r²SCAN+rVV10 run on α-cristobalite SiO2(101) with 4.9 single silanols per nm², C atom (in C12H29HfO4; bonded to H, O and 2 C; C-O 1.46 Å, C-C 1.51 to 1.52 Å) of reacted Hf(OiPr)4 (turned into C12H29HfO4 (with H from the slab, on O)), coverage 0.61 per nm² (remark: other products may be lower) finished: carbon–hydrogen bond length = 1.09 Å, height above the topmost non-hydrogen atom of the adsorbate-free surface = 1.6 Å
HSE06 (partly with r²SCAN force constants) + T-matrix and Boltzmann transport run on zinc-blende gallium phosphide, Ge_P, net charge -1 per defect, number density 1 x 10^20/cm^3, scattering by free charge carriers excluded (remark: the same calculation in r2SCAN missed its lab check on dopants that give free carriers; the defect's scattering is probably a little low) finished: lattice thermal conductivity κL at 200 K = 94.7 W/mK, lattice thermal conductivity κL at 400 K = 49.2 W/mK, lattice thermal conductivity κL at 600 K = 33.5 W/mK
transition-state theory with Eckart tunneling on PBE0-D3(BJ)//ωB97X-D3(BJ) run on the gas-phase insertion SiH3N(CH3)2 + SiF2 → CH3N(CH3)SiH2SiHF2 (remark: the same calculation in ωB97M-V missed its lab check on rates; may be far slower at low pressure) finished: log10 of the high-pressure-limit rate constant (cm³ molecule⁻¹ s⁻¹) at 100 °C = -21.4, log10 of the high-pressure-limit rate constant (cm³ molecule⁻¹ s⁻¹) at 200 °C = -20.1, log10 of the high-pressure-limit rate constant (cm³ molecule⁻¹ s⁻¹) at 300 °C = -19.1, log10 of the high-pressure-limit rate constant (cm³ molecule⁻¹ s⁻¹) at 400 °C = -18.5
ωB97X-D3(BJ) run on formation of MoBr₃ and SiH₃Br from MoBr₄ and SiH₃ via gas-phase abstraction finished: distance between the Mo and Br atoms of the reacting bond in the first reactant = 2.36 Å, Mo-Br Mayer BO (reacting bond, reactant 1) = 1.17, Hirshfeld charge of Mo in the first reactant = 0.49 e
DD-r²SCAN run on bixbyite In2O3 (space group Ia-3), P on O's site, net spin 1 μB at charge +2 and 0 μB at charge +1 (remark: it has rearranged away from the named sites; one charge is never the lowest (negative U)) finished: configuration coordinate displacement ΔQ for the +2/+1 transition = 2.63 amu^½ Å, maximum ionic displacement between the +2 and +1 charge states = 0.13 Å
HSE06 run on anatase titanium dioxide, Mg_Ti, charge -1, spin 1/2, about C2v symmetry, nucleus: O with 3 Ti at 1.93 to 1.99 Å, 2.71 Å from the atom with the most spin, mean of 4 alike (remark: this charge is never the stable one) finished: p contribution to the site's PAW-sphere spin magnetisation = 0.032 electrons
r²SCAN run on amorphous Ga-Zn oxide (Ga:Zn = 1:2), O atom (bonded to 2 Ga and 1 Zn; 2.70 Å from the defect) at interstitial H (charge +1; as a hydroxyl; nearest metals Ga at 2.4 Å, Zn at 2.5 Å, Zn at 2.5 Å, Zn at 2.6 Å and Zn at 2.8 Å) (remark: such values missed their lab check; a learned potential made the glass; includes a lasting rearrangement of the glass) finished: ¹⁷O quadrupole coupling constant (C_Q) = 4.20 MHz, quadrupole asymmetry parameter η = 0.31
r²SCAN+rVV10 run on AlN(11-20) (clean surface), neutral In atom on Al's site, A_cell = 1.07 nm² finished: mean length of the In atom's bonds to the host (in the top atomic layer) = 2.09 Å, mean length of the In atom's bonds to the host (in the second atomic layer) = 2.12 Å, mean length of the In atom's bonds to the host (in the third atomic layer) = 2.11 Å, mean length of the In atom's bonds to the host (in the fourth atomic layer) = 2.10 Å, mean length of the In atom's bonds to the host (in the fifth atomic layer) = 2.10 Å